Calculated properties

| crystal | case | functional | remark | log10[k(250 °C)/s⁻¹] for the adsorbed precursor state reacting | log10 of the reaction probability per surface collision at 250 °C |
|---|---|---|---|---|---|
| clean Cu(111) surface | reaction [C5H4N]* + Ru(tmm)(CO)3 → [C5H4N]Ru(tmm)(CO)2* + CO (Ru(tmm)(CO)3 = tricarbonyl(trimethylenemethane)ruthenium) at a full inhibitor layer of pyridine (bound by pyridine → C5H4N* + ½ H2; 4.7 per nm²), 1.48 nm² cell, gas at 10 Pa | transition-state theory on optB88-vdW//r²SCAN+rVV10 | not checked against measurements; from a constrained structure, not a true saddle; with estimated vibrations | -15.6 | -28.3 |